Mg-Ni-Zn compound MgNi6Zn6 (#71) | DFT-r2SCAN | enthalpy of formation -0.17 eV per atom
Mn-Co-Ga-Al compound Mn4Co8Ga3Al (#166) | DFT-r2SCAN | enthalpy of formation -0.26 eV per atom